Formula & Space group & Theory & Volume [Å³ per atom] \\
\hline
Ba5In2Bi5 & C2/m & r²SCAN+rVV10 & 39.0 \\